[PBE] potassium tetrabromoplatinate(II) [P4/mmm, No. 123], neutral Pt_Br, +2.4% biaxial strain in the (001) plane of the ordered structure, 28-atom supercell: total magnetic moment per cell = 1 μ_B, highest spin magnetic moment among all atomic sites = 0.589 μ_B
[LDA] (010) cesium lead bromide surface [Pnma, No. 62], 6.7 Å thick: E_surf = 0.28 J/m^2
[PBE+D3(BJ)] MoSTe [P6_3mc, No. 186], 2D sheet, 2L (remark: doubtful): work function φ = 3.28 eV
[PBEsol] (110) CdAg2Mg surface [Fm-3m, No. 225], 4.7 Å thick: mean nearest-neighbour (NN) spacing = 2.822 Å, vertical distance between the film's topmost and bottommost nuclei = 2.572 Å, minimum interatomic distance = 2.812 Å
[PBE] (111) molybdenum surface [Im-3m, No. 229], 8.2 Å thick: E_surf = 3.09 J/m^2; vs lab value: Mo (Im-3m): mean surface energy 1.96 J/m² (at melting point)
[r²SCAN] nantokite (copper(I) chloride), (110)-oriented surface, 11.2 Å thick: electron affinity (EA) = 3.69 eV
[optB88-vdW] (001) palladium surface [Fm-3m, No. 225], 11.6 Å thick: work function φ = 5.41 eV; vs lab value: Pd (fcc, Fm-3m): work function 5.12 eV
[AM05] (110) Mo2Ta surface [Fmmm, No. 69], 5.3 Å thick: average DOS within approximately ±0.2 eV of the Fermi level = 1.099 states/eV per atom